LaNi2B2C in No. 139, r2SCAN-relaxed structure by LAK → product ρλ of resistivity and mean free path (constant mean free path, along a) 10.5 ×10⁻¹⁶ Ω m², product ρλ of resistivity and mean free path (constant mean free path, along c) 19.9 ×10⁻¹⁶ Ω m², product ρλ of resistivity and mean free path (constant mean free path, from the conductivity's mean over directions) 12.5 ×10⁻¹⁶ Ω m²
dehydrated a-SiO2 (strained, exposed Si sites, 1.4 free OH nm⁻²), surface Si atom (bonded to 3 O, and to C of the adsorbate; 1.3 Å below the adsorbate-free surface's top heavy atom) beside reacted CO (inserted into a surface Si-O bond), coverage = 0.69/nm2 by HSE06 ΔSCF on r²SCAN+rVV10 geometries (remark: its lab check passed, but had no case like this; one small patch, and a learned potential made the glass; the surface is metastable, as it has a lower form; other products may be lower) → core-level Si 2p3/2 binding energy (from the vacuum level of the adsorbate-free surface, calibrated to one measured line) 108.94 eV, core-level Si 2p3/2 binding-energy shift (relative to the substrate's own line) 0.09 eV
4H-SiC in P63mc, interstitial O next to interstitial O, 4H polytype, charge 0, Cs symmetry, local vibrational mode: the 2nd highest of 4 by DFT-r2SCAN → harmonic wavenumber 1086 cm-1, harmonic wavenumber (¹⁸O in place of ¹⁶O at both of the defect's O) 1058 cm-1, harmonic wavenumber (¹³C in place of ¹²C at a C 1.39 Å from the defect's O) 1069 cm-1
Cu at the coincidence interface of Ru(0001) with N-terminated wurtzite AlN(000-1), one solute atom per 0.76 nm², matched at 4:3 surface cells, rotated by 30°, AlN strained by 0.5% and 0.5% by RPBE (remark: the same calculation in r2SCAN missed its lab check; an idealized interface, with no sites tried inside the AlN; includes a transfer of charge that parted faces wouldn't have) → Rice-Wang change in the work of separation per solute atom (negative if embrittling) (solute on the AlN fracture surface) -0.54 eV
reactant complex of the gas-phase oxidative addition Ir(acac)(cod) + HCl → IrH(acac)(cod)Cl, singlet; acac: acetylacetonate, cod: 1,5-cyclooctadiene by ωB97X-D3(BJ) → entropy at 298 K and 1 bar relative to the separated reactants -130.2 J/(mol K), total Hirshfeld charge on the first reactant's atoms 0.10 e
the aqueous cleavage of the Ge-F bond of Ge(OH)3-F by H3PO4, 3 further explicit waters, etchant at 1 mol/L, associative path by ωB97M-V/C-PCM//B3LYP-D4 (remark: this method missed its lab check) → Gibbs energy barrier at 25 °C (largest rise from the reactants or any minimum reached first) 42.4 kJ/mol, log10 of the Eyring rate per bond in s⁻¹ (25 °C, 1 mol/L of etchant) 5.4
GaN (10-10) surface, otherwise clean, reaction SiH3* + H* → SiH2* + H2(g) (elimination from an adsorbed fragment; the group's H leaves with the other site's H) at two bonded surface atoms (Ga-H and N-SiH3), 1.32 nm² surface cell by r²SCAN+rVV10 → Bader charge of the reacting Ga atom at the transition state 1.61 e, Bader charge of the reacting Si atom at the transition state 1.59 e
InGaZnO4 in a low-density amorphous state at 5.53 g/cm³, O atom (bonded to 2 In and 2 Zn at 1.93 to 2.43 Å), defect-free, melt-quenched sample 1 by r²SCAN with semicore states (remark: such values missed their lab check; a learned potential made the glass) → quadrupole coupling C_Q of ¹⁷O 1.84 MHz
isolated neutral He–Bi atom pair, lowest state found, E(AB) − E(A) − E(B) by scalar-relativistic CCSD(T) (remark: not checked against measurements; lacks spin-orbit coupling, which matters here) → interaction energy (3.25 Å apart) 0.038 eV
elementary step CH3NCH2* + * → CH3NCH* + H* on Rh(111) by RPBE//rev-vdW-DF2 → activation barrier from the adsorbed reactant 0.46 eV, energy of the transition state relative to the gas-phase reactant -0.19 eV
monoclinic HfO2 in P21/c, averaged over directions by r²SCAN + Boltzmann transport (3- and 4-phonon scattering) (remark: not checked against measurements; the host's anharmonic force constants fit less well than usual) → lattice thermal conductivity at 300 K (isotopically pure) 13.1 W/(m K)
Si(100)(2×1)-H, one H atop each dimer atom, etch step (*Si)2(*SiH)SiH + Br2(g) → (*Si)2(*SiH)SiBr + HBr(g) (Br2 replacing H), 1.18 nm² surface cell by rev-vdW-DF2//r²SCAN+rVV10 (remark: not checked against measurements) → adsorption energy before reaction (negative if bound) -0.39 eV
a shorted capacitor of wurtzite AlN (0001) between Al(111) electrodes, 6 cation planes thick, fcc Al strained to fit the film, abrupt single-domain model, planes counted from the interface that the polarization points away from by r²SCAN+rVV10 (remark: not checked against measurements; an electrode reconstructed) → out-of-plane polar cation-anion offset in cation plane 1 0.58 Å, out-of-plane polar cation-anion offset in cation plane 2 0.59 Å, out-of-plane polar cation-anion offset in cation plane 3 0.59 Å, out-of-plane polar cation-anion offset in cation plane 4 0.59 Å, out-of-plane polar cation-anion offset in cation plane 5 0.59 Å, out-of-plane polar cation-anion offset in cation plane 6 0.62 Å
Ga dangling bond (backed by three As) with added H near the interface of HfO2 on GaAs(110), 0.9 Å into the GaAs from interface 2, lower (110) face of GaAs against HfO2 by DFT-HSE06 (remark: one site in one model; shallow levels aren't counted; a lower structure may be missing) → stable charge across the gap of GaAs 0.00 e
Hf3P2 in No. 62, r2SCAN-relaxed structure, b < c < a by HSE06 + Boltzmann transport with a constant relaxation time (remark: the same calculation in r2SCAN missed its lab check on Hall coefficients for a constant mean free path) → ordinary weak-field Hall coefficient at 295 K (negative if electron-like) (field along a) -10.3 ×10⁻¹⁰ m³/C, ordinary weak-field Hall coefficient at 295 K (negative if electron-like) (field along b) -33.0 ×10⁻¹⁰ m³/C, ordinary weak-field Hall coefficient at 295 K (negative if electron-like) (field along c) -2.35 ×10⁻¹⁰ m³/C, ordinary weak-field Hall coefficient at 295 K (negative if electron-like) (averaged over directions) -15.2 ×10⁻¹⁰ m³/C
aqueous-phase Ge–Si bond scission in the SiGe cluster model GeH2(SiH3)-SiH3 by HF in the presence of acetic acid, 3 additional explicit water molecules, 1 M preassociated etchant, direct pathway without adduct formation by LC-ωPBE-D3(BJ)/SMD//B3LYP-D4 (remark: this method missed its lab check) → Gibbs energy of the reactant complex relative to the separated reactants (25 °C) 25.1 kJ/mol, Gibbs energy of the transition state relative to the separated reactants (Ge-F forms, Ge-Si breaks and 4 H transfers, 25 °C) 173.4 kJ/mol, Gibbs energy of the product complex relative to the separated reactants (25 °C) 23.1 kJ/mol
aqueous [Au(S2O3)2]³⁻, linear, singlet, ligand bound by 2 S; ligand, in any protonation state: thiosulfate by B3LYP-D4/C-PCM with no outer waters → highest harmonic wavenumber 1121 cm-1
amorphous Al2O3 surface with an OH density of 7.2 nm⁻², reaction [C4H10N]* + MoO2Cl2 → Cl* + [C4H10N]MoO2Cl at a full inhibitor layer of butylamine (bound by BuNH2 + OH* → C4H10N* + H2O; 3.6 per nm²), 1.11 nm² supercell by r²SCAN+rVV10 (remark: not checked against measurements; one patch of a glass that a learned potential made; the separated products may be too high; the slab has a lower form) → reaction energy (from the separated reactants to the separated products) -0.13 eV
MgAg2Cd in No. 225, r2SCAN-relaxed structure by LAK → product ρλ of resistivity and mean free path (constant mean free path) 9.33 ×10⁻¹⁶ Ω m²
the reaction RhCl(PF3)2* → RhCl(PF3)* + PF3* on Si-terminated MnP-type RhSi(011) (axes b < a < c) by r²SCAN+rVV10//rev-vdW-DF2 (remark: the same calculation in rev-vdW-DF2 missed its lab check; it probably has a faster way to split) → activation barrier from the adsorbed reactant 0.85 eV, energy of the transition state relative to the gas-phase reactant -3.27 eV
scission of surface-bound TiH(NH2)F into surface-bound TiHF and NH2 on the N/Ti termination of TiN(100) by optB88-vdW//rev-vdW-DF2 (remark: this method puts whole depositions too far uphill) → reaction energy (each species adsorbed separately) 1.39 eV
hexagonal La2O3 in P-3m1, interstitial H next to interstitial O, charge 0, spin 1/2, about Cs symmetry by DD-PBE0 on HSE06 geometries (remark: this charge is never the stable one) → net spin on all the H atoms 0.01 electrons, net spin on all the La atoms 0.02 electrons, net spin on all the O atoms 0.97 electrons
the gas-phase dissociative electron attachment e⁻ + Se(tBu)Cl → SeCl⁻ + tBu by CCSD(T)//ωB97X-D3(BJ) (remark: not checked against measurements) → thermochemical threshold energy at 0 K 0.18 eV
adsorbed acetylacetonate decomposing to CH3C(O)CHC(CH2)O* + H* on an Co/Si-terminated CoSi(100) slab, acac: acetylacetonate by harmonic transition-state theory on rev-vdW-DF2 (remark: this method missed its lab check on barriers) → log10 of the forward rate constant in s⁻¹ (200 °C) 6.4, log10 of the forward rate constant in s⁻¹ (300 °C) 7.5, log10 of the forward rate constant in s⁻¹ (400 °C) 8.3, log10 of the backward rate constant in s⁻¹ (300 °C, per site at unit coverages) 8.1
tetragonal (P42/nmc) Hf0.5Zr0.5O2, clamped to the polar phase's (001) plane at +1% biaxial strain, in its own lowest orientation, one quasi-random Hf16Zr16O64 cell by DFT-PBEsol (remark: not checked against measurements) → shortest edge of the pseudocubic cell 5.032 Å, middle edge of the pseudocubic cell 5.085 Å, longest edge of the pseudocubic cell 5.295 Å
single adatom of Ru on Ta(110) with one quarter of its top-layer sites taken by Cu by RPBE (remark: not checked against measurements; the added element's arrangement is assumed) → hopping diffusion barrier in the easiest direction 0.939 eV, barrier for exchange with a surface atom 0.741 eV
In-Ga-Zn oxide (amorphous, 2:1:1 metal atomic ratio), In atom (bonded to 6 O at 2.13 to 2.39 Å), defect-free, melt-quenched sample 2 by LAK on r²SCAN geometries (remark: such values missed their lab check, which had only other elements; a learned potential made the glass) → quadrupole coupling C_Q of ¹¹⁵In 142 MHz
(Li, P)-codoped w-AlN with Li on 12.5% and P on 12.5% of cation sites, fully relaxed, single Al36Li6P6N48 SQS, single domain by DFT-HSE06 (remark: the same calculation in r2SCAN+rVV10 missed its lab check) → piezoelectric constant d33 8.2 pm/V, piezoelectric constant d31 -3.2 pm/V, piezoelectric constant d15 -3.4 pm/V, piezoelectric constant d33,f of a clamped film (along c) 5.73 pm/V
O vacancy near the interface of m-HfO2(001) on a-SiO2, 0.5 Å into the monoclinic HfO2 from interface 2, total charge +1, reaction: H in the O vacancy → the vacancy + H on a nearby anion by HISS + transition-state theory with a kT/h prefactor (remark: one path at one site in one model; not checked against measurements) → log10 of the zero-point-corrected forward rate per second (at 125 °C) -20.5, log10 of the zero-point-corrected forward rate per second (at 400 °C) -6.6, log10 of the zero-point-corrected reverse rate per second (at 125 °C) 8.0, log10 of the zero-point-corrected reverse rate per second (at 400 °C) 10.2
Si(001) channel with Al-doped HfO2/SiO2 as gate dielectric, mean line of the regular Hf atoms inside the amorphous HfO2 in a stack by r²SCAN ΔSCF on HSE06 geometries (remark: one small model of the interface) → difference of the Hf 4f binding energy from that of gaseous HfF4 (the solid's counted from the valence band maximum of Si, and the gas's from the vacuum level) -7.69 eV
unimolecular gas-phase decomposition of ZrF4(OH2) to ZrF4 + H2O by PBE0-D3(BJ)//ωB97X-D3(BJ) (remark: not checked against measurements) → bond dissociation energy at 0 K 0.65 eV
YMgCu4 in No. 216, r2SCAN-relaxed structure by DFT-r2SCAN → ballistic conductance per area (across the (001) plane) 0.528 ×10¹⁵ S/m², ballistic conductance per area (across the (110) plane) 0.584 ×10¹⁵ S/m², ballistic conductance per area (across the (111) plane) 0.585 ×10¹⁵ S/m²